According to r²SCAN, Mn2MoN3 [P63/mmc] has a maximum local moment m_max of 3.41 μB, a μ_0M of 0.00 T, a magnitude of the spin polarisation P at the Fermi energy of 0.00 % and an energy gain of the FM state over the most stable alternative spin configuration of -196 meV per magnetic atom.
According to r²SCAN, Fe₄TiScGe₂ [P4/mmm] has a maximum local moment m_max of 2.68 μB, a μ_0M of 0.90 T and a magnitude of the spin polarisation P at the Fermi energy of 71 %.
According to r²SCAN, V₃CuN₂ [P6̄m2] (remark: the magnetic order is undecided) has a maximum local moment m_max of 0.40 μB, a μ_0M of 0.00 T, a magnitude of the spin polarisation P at the Fermi energy of 0.00 % and an energy gain of the FM state over the most stable alternative spin configuration of -2.7 meV per magnetic atom.
According to r²SCAN, V₂CN [R3̄m] has a maximum local moment m_max of 0.52 μB, a μ_0M of 0.00 T, a magnitude of the spin polarisation P at the Fermi energy of 0.00 % and an energy gain of the FM state over the most stable alternative spin configuration of -7 meV per magnetic atom.